First-principles data

r2SCAN molecular dynamics run on H-terminated Si(100)-(2×1) (initially one H per dimer atom) with 6.8 H atoms per nm² replaced by Br, recoil ejection of SiBr from the surface, SiBr with 3 Si-Si bonds to the surface given a translational kick straight out along the normal, its Si starting 2.10 Å under the highest atom, in a 1.18 nm² cell at 0 K (remark: not checked against measurements) finished: est. post-escape outward K.E. of SiBr (recoil energy 16.44 eV) = 6.09 eV, est. post-escape outward K.E. of SiBr (recoil energy 17.36 eV) = 8.00 eV, est. post-escape outward K.E. of SiBr (recoil energy 21.61 eV) = 13.28 eV